Simulation summary

When Pt₁₂HfIn₇ (space group No. 156) (middle pair) is calculated with r2SCAN+D3(BJ)-ATM+SOC (remark: doubtful: it includes the strain energy of another functional's geometry), the interaction energy of the pair (negative for attraction) is -0.668 eV.
We ran PET-OMat-S (machine-learned potential) on a substitutional silicon impurity at the carbon site (SiC) (site 2 of 3) in Zr₇C₃N₄ (space group No. 8) (1 in 9) and found that its substitution energy is 3.04 eV.
We ran PBEsol on a substitutional niobium impurity at the hafnium site (NbHf) in Sc₅HfCu₄ (space group No. 123) (1 in 4) and found that its density of states within about 0.4 eV of the Fermi level is 0.915 states/eV per atom.
We ran HSE06 on K3TiCl6 (space group R-3) and found that its volume is 30.2 Å³ per atom.